We ran r²SCAN on Ba3Zn7O10 (Pmmm, #47) (remark: without LO-TO splitting) and found that its highest-frequency Γ mode without LO–TO splitting is 582 cm^-1.